DFT results

ordered Mo$_{2.5}$W$_{0.5}$Al$_{4}$ (Amm2) | PET-MAD-S 1.6 (machine-learned potential) (remark: doubtful: the cell and its end members may not have kept one structure) | mixing energy relative to W$_{3}$Al$_{4}$ and Mo$_{3}$Al$_{4}$ in the I4/mmm structure -8.912 meV per atom